First-principles data

RuAl (CsCl-type) Σ9[1-10](221) STGB with Co on Al sites, 3.75 solutes per nm² of boundary by PBEsol + Landauer transport (remark: the same calculation in r2SCAN missed its lab check on pure metals' clean boundaries; what a magnetic solute adds depends strongly on the functional; may not be converged) => solute-induced increase in specific grain boundary resistance 0.35 fΩ m², resistance–area product (RA) 1.17 fΩ m², average electron reflection coefficient 61.7 %, Landauer–Büttiker conductance per unit area 0.5280 ×10¹⁵ S/m²
C at an interstitial site near the interface between (11-20)-oriented 4H-SiC and its SiO2 overlayer, 1.3 Å into the amorphous SiO2 from interface 2, bonded to 1 C + 1 H + 1 O + 1 Si at charge +2, bonded to 1 O + 2 Si at charge -2 by TASK (remark: one site in one model; a metastable level in HSE06; the defect moves or rebonds away from this site; the same calculation in HSE06 missed its lab check) => (+2/+1) charge transition level above the VBM of 4H-SiC 0.60 eV
the gas-phase protolysis Ru(dmpd)2 + HI → Ru(dmpd)I + Hdmpd, Hdmpd: 2,4-dimethyl-1,3-pentadiene, dmpd: 2,4-dimethylpentadienyl by ωB97X-D3(BJ) => Ru-I distance (new bond, first product) 2.55 angstrom, Mayer bond order of the new Ru-I bond in the first product 0.96, q_Hirshfeld(Ru) in product 1 0.33 e, H-C bond length in the second product (bond formed by the reaction) 1.10 angstrom, H-C Mayer BO (bond formed, product 2) 0.96
polar orthorhombic (Pca21) HfO2 with Y on 6.25% of the cation sites and Ta on 6.25% of the cation sites, (001) film at 0% biaxial strain, one quasi-random Hf28Y2Ta2O64 cell, uniform polarization reversal with the polar and spacer layers swapping roles by HSE06 on r2SCAN+rVV10 geometries (remark: not checked against measurements) => ferroelectric switching barrier 67.7 meV per formula unit
Pt on W's site in amorphous W36Si14N50, mean over sites by r2SCAN (remark: not checked against measurements; a learned potential made the glass; only 1 site gave a value; sites were chosen for an easy hop of the host's atom) => dopant–vacancy pair binding energy, adjacent W vacancy, positive if attractive 0.65 eV
a-Ga2O3, O atom (bonded to 3 Ga at 1.87 to 1.95 Å), no defects, quench #5 by HSE06 on r2SCAN geometries (remark: such values missed their lab check; a learned potential made the glass) => C_Q(¹⁷O) 5.71 MHz
OH-terminated α-cristobalite SiO2(101) with 4.9 OH nm⁻² as single silanols, reaction O-Pd(acac)* + H2 → O-PdH* + Hacac (co-reactant's ligand exchange; following O-H* + Pd(acac)2 → O-Pd(acac)* + Hacac; the grafted Pd is bonded to one O and one OH of the surface), cell area 1.63 nm² by HSE06-D3(BJ)//r2SCAN+rVV10 => slab LUMO energy relative to vacuum after the reaction step (any gaseous product removed) -2.47 eV
zirconium nitride (Fm-3m, cubic), P_{i}, P kicks out one N and occupies its site, PH3 and H2 partial pressures of 1 bar each, neglecting compound formation by PBEsol on rescaled r2SCAN geometries (remark: not checked against measurements) => log10 of the phosphorus solubility (atoms per host atom) at 100 °C -76.3, log10 of the phosphorus solubility (atoms per host atom) at 400 °C -41.9, log10 of the phosphorus solubility (atoms per host atom) at 800 °C -25.8
amorphous In-Zn mixed oxide with a molar In-to-Zn ratio of 1:1, Zn atom (bonded to 4 O; 3.54 Å from the defect) at an O vacancy holding one H (charge +1; as H on metal; the missing O was bonded to 1 In and 3 Zn; nearest metals Zn at 2.0 Å, In at 2.2 Å, Zn at 2.3 Å, In at 3.0 Å and Zn at 3.1 Å) by r2SCAN (remark: such values missed their lab check; a learned potential made the glass; includes a lasting rearrangement of the glass) => electric quadrupole interaction constant C_Q(⁶⁷Zn) -30.6 MHz, electric field gradient asymmetry parameter 0.44
reaction Mo((CH3)3CN)2(N(CH3)2)2(g) + 2 SiH2Cl2(g) → MoSi2(s) + 2 CH3C(CH2)CH3(g) + 2 CH3NCH2(g) + 2 H2(g) + N2(g) + 4 HCl(g) by ωB97M(2) with measured sublimation enthalpies and rev-vdW-DF2's formation energy of the solid (remark: the same calculation in ωB97M-V missed its lab check) => heat of reaction at 298 K (ΔH) 3.94 eV
HZO (Cmmm, orthorhombic), Sr_{Hf} by r2SCAN with HSE06 band edges + a polaron self-interaction correction => ZPL energy for electron capture by the -1 charge state 4.44 eV, relaxation energy E_rel (electron capture, initial charge -1) 1.29 eV, average phonon energy for electron capture in charge state -1 50 meV, lower-bound estimate of the Huang–Rhys parameter S for electron trapping in charge state -1 25.6, classical barrier for nonradiative electron capture in the -1 charge state 1.93 eV, spectral width of the emission at T = 300 K (e⁻ capture, initial q = -1) 0.69 eV
one H2 molecule on free-standing graphene with a trivacancy by r2SCAN+rVV10 (remark: r2SCAN+rVV10 missed its lab check on the few such cases measured; the molecule can also react with the sheet) => adsorption energy at the physisorption minimum (negative for binding) -0.054 eV
HfB2 (P6/mmm), Pt migration by the interstitial mechanism by r2SCAN => net Bader charge of the Pt atom in the transition state -1.12 e, Pt magnetic moment at the saddle point 0 μB, saddle-point relaxation volume 30.1 Å^3, d_min(Pt-B) at the TS 1.94 angstrom, d_min(Pt-Hf) at the TS 2.24 angstrom
H2O on the Al/Co-terminated (110) surface of CoAl at an initial O coverage of 13.2 atoms nm⁻², supercell area of 0.91 nm² by rev-vdW-DF2 (remark: the surface itself rearranges; the layer rearranges into a higher form than its reference, and a lower one may exist; may include a further rebuilding of the surface) => smallest bond length between O of the adsorbate and Al of the surface 1.89 angstrom, O–H bond length in the adsorbate 1.02 angstrom
hydrogen interstitial (H_i) in a-In-Ga-Zn-O with In:Ga:Zn = 2:2:1, independent structural model 7 with 168 atoms by r2SCAN + transition-state theory (remark: a learned potential made the glass; the activation energy is too high, to judge by measurements) => base-10 logarithm of the defect diffusivity in cm²/s at 100 °C in the +1 charge state -15.5, base-10 logarithm of the defect diffusivity in cm²/s at 200 °C in the +1 charge state -12.6, base-10 logarithm of the defect diffusivity in cm²/s at 300 °C in the +1 charge state -10.7, base-10 logarithm of the defect diffusivity in cm²/s at 400 °C in the +1 charge state -9.3
cluster of 5 niobium atoms on hydroxylated monoclinic HfO2(-111) with 2.3 terminal OH per nm² and 2.3 bridging OH per nm², putative global minimum, unreacted with the surface by rev-vdW-DF2 (remark: the same calculation in r2SCAN+rVV10 missed its lab check; rests on an intact structure that is metastable against reacting with the surface; the program warned about an electronic state) => average binding energy per atom of the supported cluster, free-atom reference (positive = bound) 5.22 eV
Rh2Si (Pnma, orthorhombic), isostructural with Co2Si, axes chosen so that b < a < c, pulled parallel to [001], only the axial stress nonzero by r2SCAN => lowest phonon frequency at 10% tensile strain (small-supercell wavevectors, translational modes excluded, negative if imaginary) 2.52 THz
amorphous In-Ga mixed oxide with a molar In-to-Ga ratio of 1:1, O atom (bonded to 2 In and 1 Ga; to 3 In and 1 Ga without the defect; 2.77 Å from the defect) at interstitial H (charge -1; as a hydroxyl; nearest metals Ga at 2.3 Å, Ga at 2.6 Å, In at 2.6 Å, In at 2.9 Å and Ga at 3.1 Å) by HSE06 on r2SCAN geometries (remark: such values missed their lab check; a learned potential made the glass; metals trap two of the electrons, and in HSE06 such forms are almost never as stable as charge +1; includes a lasting rearrangement of the glass) => C_Q(¹⁷O) 4.06 MHz
aqueous-phase scission of the silicon–oxygen bond in Si(OH)3-OSi(OSiH3)3 (a molecular model for SiO2) by the OH⁻ ion, plus 3 explicit H2O, etchant conc. 1 M, proceeding associatively by ωB97M-V/SMD//B3LYP-D4 (remark: this method missed its lab check) => Gibbs free energy of the reactant complex relative to the separated reactants at 25 °C -16.9 kJ mol⁻¹, ΔG_TS1 referenced to the separate reactants (Si–O bond making and H transfer, T = 25 °C) 35.3 kJ mol⁻¹, Gibbs free energy change for forming the intermediate adduct from the separated reactants at 25 °C 0.5 kJ mol⁻¹, Gibbs energy of the Si–O cleavage transition state (TS2) at 25 °C measured from the reactants at infinite separation 17.6 kJ mol⁻¹, ΔGPC relative to isolated reactants (T = 25 °C) -14.4 kJ mol⁻¹
titanium nitride (Fm-3m, cubic), (100) cleavage through a layer of substitutional Ru on Ti sites, Ru sheet, 2.79 per nm² or 1 per 4 primitive cells of the plane, charge-balanced cell, separation between atomic planes 2.12 Å apart, outermost atoms Ti and N on either side by r2SCAN (remark: not checked against measurements) => change in unrelaxed cleavage energy per Ru atom with respect to the pristine crystal -0.76 eV, critical cleavage stress σc for rigid separation 30.7 GPa, relative change in maximum cleavage stress compared with the pristine crystal -4.3 %
the reaction SiH3Cl* → SiH3* + Cl* on Si-terminated PtSi(011) (axes b < a < c) precovered with 17.7 Pt per nm², 1.58 nm² cell by r2SCAN+rVV10//rev-vdW-DF2 (remark: the same calculation in rev-vdW-DF2 missed its lab check on clean surfaces' barriers; a bond is so stretched that an adsorbate may be little more than its pieces; the path may rise further; only an estimate, as no saddle converged; further bonds break past the saddle; the top lies below the separated reactants or products) => reverse barrier height, Eb,rev, from products at infinite separation on the surface 1.31 eV
reaction Hf(N(CH3)2)2(NH2)(Cp)* → Hf(N(CH3)2)2(Cp)* + NH2* on Hf/N-terminated HfN(100) by harmonic transition-state theory on r2SCAN+rVV10//rev-vdW-DF2 (remark: the same calculation in rev-vdW-DF2 missed its lab check on barriers) => log10 kf(200 °C) in s⁻¹ 3.4, log10 kf(300 °C) in s⁻¹ 5.1, log10 kf(400 °C) in s⁻¹ 6.4, lg(k_rev/s⁻¹) at 300 °C, site-normalised, unit coverages 6.8
TiB2 (P6/mmm), AlB2-type structure, in shear on (0001) along [1-100], other stresses relaxed by r2SCAN (remark: not checked against measurements) => engineering shear strain γ at the ideal shear strength 31.5 %
the second transition state in the aqueous cleavage of the Sc-O bond of Sc(OH)2(H2O)-OSi(OH)3 (a cluster model of a silicate of Sc) by F⁻, 3 further explicit waters, etchant at 1 mol/L, a path on which the metal first binds the new group; at this point: 2 H transfers by ωB97M-V/SMD//B3LYP-D4 => Sc(central)–O(leaving) Wiberg index 0.28, IAO net charge q(Sc) of the central atom 1.36 e, charge of the departing O atom in the intrinsic atomic orbital basis -0.92 e
Ge(100)-(2×1):Br with one Br per dimer atom, etch step (*Ge)2GeBr2 → the surface without it + GeBr2(g) (GeBr2 leaving; once the site has reacted with 1 Br2), cell area 1.28 nm² by r2SCAN+rVV10 (remark: includes the strain of a crowded layer; one ligand starts as a bridge to another atom; other bonds change too; so low a frequency is only rough) => TS imag. freq. (lower limit) 13 cm⁻¹
MgZnSe2 (P-4m2), P on Se's site, an ordered alloy by HSE06 (remark: a charge may not be stable; a further charge may be stable; not checked against measurements) => most positive stable charge state 3 e
luzonite Ga3AlAs4 (P-43m), interstitial Na, an ordered alloy by HSE06 (remark: a lower state may be missing; this method missed its lab check) => most positive stable charge state 1 e, lowest stable net charge 0.00 e
bixbyite yttria, Bi_{Y}, yttrium site having 6 oxygen neighbours, mean distance 2.28 Å, excess of spin-up over spin-down worth 1 μB at charge +1 and 0 μB at charge 0 by DD-r2SCAN (remark: one charge is never the lowest (negative U); the host also self-traps holes; such values missed their lab check) => emission linewidth at 0 K for hole capture by the 0 charge state 0.56 eV
product complex for the gas-phase ligand-exchange reaction WCl5 + Al(C2H5)3 → W(C2H5)Cl4 + Al(C2H5)2Cl, calculated as a doublet by r2SCAN-D4//ωB97X-D3(BJ) (remark: not checked against measurements; strong spin-orbit coupling is left out) => relative enthalpy ΔH at 298 K (isolated reactants taken as zero) -163.3 kJ mol⁻¹
wurtzite gallium nitride, (Fe_{Ga} + Ge_{Ga}) complex, charge 0, spin 2, about C1 symmetry, nucleus: Ga with 4 N at 1.92 to 1.96 Å, 3.15 Å from the atom with the most spin, the lower in isotropic coupling's size of 2 such by r2SCAN on HSE06 geometries => nuclear quadrupole coupling constant (NQCC) of gallium-69 -8.41 MHz, Voronoi spin population of the atom 0.010 electrons
monoclinic zirconium dioxide, (Ge_{Zr} + Ti_{Zr}) complex, most favourable atomic arrangement for each defect charge by r2SCAN (remark: the pair may not be bound; not checked against measurements) => ΔV_rel (q = -3, EF = EV) 11.6 Å^3, ΔV_rel (q = -3, EF = EC) 11.3 Å^3
amorphous Ga-Zn mixed oxide with a molar Ga-to-Zn ratio of 1:5, O atom (neighbours Zn at 1.93 Å (which has 4 O), Zn at 1.94 Å (4 O), Zn at 1.96 Å (4 O), Zn at 2.06 Å (5 O); 3.55 Å from the defect) at an O vacancy (charge 0; the missing O was bonded to 4 Zn; nearest metals Zn at 1.5 Å, Zn at 1.6 Å, Zn at 2.3 Å, Zn at 2.4 Å and Zn at 3.6 Å), broadened by 1 eV, energy scale aligned to the experimental peak of ZnO by r2SCAN with a full core hole (remark: such values missed their lab check; a learned potential made the glass) => photon energy at which the O K-edge absorption cross section first reaches 0.25 Mb 531.92 eV, O K-edge XAS centroid (528–548 eV) 538.79 eV, E_peak (O K-edge XAS, peak 1 of 2) 534.7 eV, position of the 2nd of 2 oxygen K-edge absorption peaks 537.0 eV